According to ωB97M-V//r2SCAN+rVV10, Ta(NtBu)(NEt2)3 adsorbed on bare Si(100), with buckled dimers (p(2×2)) (coverage 0.42 per nm², reacted: split into TaC12H29N3 (on Si) and C4H10N (on Si), 1 Ta-N bond opened) (remark: the same calculation in r2SCAN+rVV10 missed its lab check; other products may be lower) has a reactive adsorption energy from the gas (negative if exothermic) of -4.11 eV.

At the HISS level, a H–N defect pair (H_i–N_i) in monoclinic HfO2 [P21/c] (net spin moment: 1 μB for charge +3, 0 μB for charge +2, metastable defect configuration for charge +2) (remark: the pair isn't bound at some charges; such values missed their lab check) shows an E(q = +3, Req of q = +2) − E(q = +3, Req of q = +3) of 2.02 eV, a Huang–Rhys factor S for relaxation in charge state +3 from the geometry of charge state +2 of 58, an effective phonon energy at charge +3, +3/+2 configuration coordinate of 32 meV, an E(q = +2, Req of q = +3) − E(q = +2, Req of q = +2) of 2.09 eV, a Huang–Rhys factor S for relaxation in charge state +2 from the geometry of charge state +3 of 41 and an effective phonon energy at charge +2, +3/+2 configuration coordinate of 48 meV.